We ran HISS on an O_3≡Si• defect near the SiO$_{2}$/Si(001) interface (model 4) (3.3 Å into the a-SiO$_{2}$ from interface 1) (remark: one site in one model; one charge is only metastable; the same calculation in HSE06 missed its lab check) and found that its E(0/-1) − E$_{V}$, with E$_{V}$ of Si is 2.53 eV.